Formula & Case & Theory & Remark & E_form in charge state q = 0, referenced to the as-built neutral configuration [eV] \\
\hline
regular O atom (as a self-trapping site) near the interface of SiO2 on the polar faces of 4H-SiC (model 3) & 1.0 Å into the amorphous SiO2 from interface 1, the Si face, (0001), of 4H-SiC against SiO2, at a site bonded to 2 Si, Fermi level at the VBM of 4H-SiC & r²SCAN & one site in one model; not checked against measurements & 0.00 \\
regular Si atom (as a self-trapping site) near the interface of SiO2 on Si(001) (model 2) & 2.2 Å into the amorphous SiO2 from interface 2, at a site bonded to 4 O, Fermi level at the VBM of Si & r²SCAN & one site in one model; not checked against measurements & 0.00 \\